tetragonal VMnGa2 (space group P4/mmm) by r²SCAN => optical reflectivity R at 450 nm 42 %, optical reflectivity R at 550 nm 46 %, optical reflectivity R at 633 nm 47 %, optical reflectivity R at 650 nm 47 %
tetragonal Nb3Ir4Zn (space group P4/mmm) by r²SCAN => optical reflectivity R at 450 nm 58 %, optical reflectivity R at 550 nm 57 %, optical reflectivity R at 633 nm 54 %, optical reflectivity R at 650 nm 53 %
La6Au5Ge (space group Immm) by r²SCAN => optical reflectivity R at 450 nm 47 %, optical reflectivity R at 550 nm 55 %, optical reflectivity R at 633 nm 61 %, optical reflectivity R at 650 nm 62 %
rhombohedral Mg4IrZn2 (space group R-3m) by r²SCAN => optical reflectivity R at 450 nm 60 %, optical reflectivity R at 550 nm 64 %, optical reflectivity R at 633 nm 65 %, optical reflectivity R at 650 nm 64 %
orthorhombic CaYNi2 (space group Amm2) by r²SCAN => optical reflectivity R at 450 nm 54 %, optical reflectivity R at 550 nm 51 %, optical reflectivity R at 633 nm 54 %, optical reflectivity R at 650 nm 54 %
tetragonal YPd5Ag2 (space group I4/mmm) by r²SCAN => optical reflectivity R at 450 nm 51 %, optical reflectivity R at 550 nm 57 %, optical reflectivity R at 633 nm 57 %, optical reflectivity R at 650 nm 57 %
Fe3Ga (space group I4/mmm) by r²SCAN => optical reflectivity R at 450 nm 51 %, optical reflectivity R at 550 nm 52 %, optical reflectivity R at 633 nm 55 %, optical reflectivity R at 650 nm 55 %
Sr3Tl2Pb (space group Cmmm) by r²SCAN => optical reflectivity R at 450 nm 53 %, optical reflectivity R at 550 nm 57 %, optical reflectivity R at 633 nm 72 %, optical reflectivity R at 650 nm 73 %